With mBEEF, we obtain for YLa2Al2 (Cmmm) a heat of formation of -0.30 eV/atom.
Calculations on LaTaAsO (P4/nmm, No. 129) with MACE-MPA-0 (machine-learned potential) yield a heat of formation of -1.91 eV/atom.
With vdW-DF3-opt2, we obtain for SrMgZn (P4/nmm) a heat of formation of -0.20 eV/atom.
With PBEsol+D3(BJ), we obtain for cesium zinc arsenide (CsZnAs) (P-6m2, No. 187) a heat of formation of -0.42 eV/atom.
With PET-MAD-S 1.6 (machine-learned potential), we obtain for In2SSe2 (C2/m, No. 12) a heat of formation of -0.69 eV/atom.
Calculations on Ca4GeS5 (I4, No. 79) with DFT-PBEsol yield a heat of formation of -1.82 eV/atom.
With RPA@r2SCAN, we obtain for Zr2IrCo3 intermetallic (R-3m, No. 166) a heat of formation of -0.44 eV/atom.
Calculations on ScNb2Mg intermetallic (P4/mmm, No. 123) with DFT-r2SCAN yield a heat of formation of 0.21 eV/atom.
With WC, we obtain for CaPdAgZn intermetallic (R3m, No. 160) a heat of formation of -0.41 eV/atom.
With DFT-r2SCAN, we obtain for titanium germanide (TiGe) (P4/mmm, No. 123) a heat of formation of 0.08 eV/atom.
With DFT (LDA), we obtain for ordered CdSiAs0.5Sb1.5 (C2, No. 5) a heat of formation of 0.05 eV/atom.
Calculations on InAl2PN2 (P3m1, No. 156) with WC (remark: doubtful: it includes the strain energy of another functional's geometry) yield a heat of formation of -0.66 eV/atom.
With DFT-PBEsol, we obtain for Sn2PbSi (R3m) a heat of formation of 0.22 eV/atom.
With PET-OMAD-S (machine-learned potential), we obtain for CuGeP2 (I-42d, No. 122) a heat of formation of -0.05 eV/atom.
Calculations on Co6ZnGaSn4 intermetallic (P6/mmm, No. 191) with DFT-PBEsol yield a heat of formation of -0.07 eV/atom.
With PET-MAD-S 1.6 (machine-learned potential), we obtain for CsAuClF2 (C2/m, No. 12) a heat of formation of -1.72 eV/atom.
With DFT-PBEsol, we obtain for ZrIrAuZn (I-4m2) a heat of formation of -0.51 eV/atom.
With SG4, we obtain for HfZnAl2 intermetallic (P4/mmm, No. 123) a heat of formation of -0.40 eV/atom.
With DFT-PBEsol, we obtain for spinel Sc2MgSe4 (Fd-3m) a heat of formation of -1.57 eV/atom.
With optB88-vdW, we obtain for Ba4TeSI2 (P2/m) a heat of formation of -1.87 eV/atom.
With MS2, we obtain for ordered In0.25Ga0.75Y (P4/mmm, No. 123) (remark: doubtful: it includes the strain energy of another functional's geometry) a heat of formation of -0.62 eV/atom.
With PET-OMAD-S (machine-learned potential), we obtain for ordered In0.5Ga0.25Al0.25P0.75Sb0.25 (Cm, No. 8) a heat of formation of -0.22 eV/atom.
With BEEF-vdW, we obtain for TiRe2Mo (Fm-3m) a heat of formation of -0.29 eV/atom.
Calculations on Zr6PtZn intermetallic (Pm-3, No. 200) with MACE-MPA-0 (machine-learned potential) yield a heat of formation of -0.33 eV/atom.
Calculations on ordered SrZn0.75Hg0.25As (P1, No. 1) with DFT-PBEsol yield a heat of formation of -0.76 eV/atom.
Calculations on mercury rhodium fluoride (HgRhF6) (R-3, No. 148) with DFT-HSE06 yield a heat of formation of -1.61 eV/atom.
Calculations on TiFeO3 (Amm2) with mBEEF yield a heat of formation of -2.48 eV/atom. Experimentally, TiFeO3 (ilmenite, R-3) has a formation enthalpy of -1236.6 kJ/mol (298.15 K).
With DFT-PBEsol, we obtain for copper zirconium nitride (CuZr3N) (Pmmm, No. 47) a heat of formation of -0.72 eV/atom.
With PET-OMAD-S (machine-learned potential), we obtain for B5P2As2Sb (Imm2, No. 44) a heat of formation of -0.07 eV/atom.
With DFT-r2SCAN, we obtain for LiYPdPb intermetallic (F-43m, No. 216) a heat of formation of -0.74 eV/atom.
With DFT-HSE06, we obtain for ordered In0.4Al0.6P0.8As0.2 (R3m, No. 160) a heat of formation of -0.52 eV/atom.
Calculations on ScInS2 (R-3m) with PET-OMAD-S (machine-learned potential) yield a heat of formation of -1.35 eV/atom.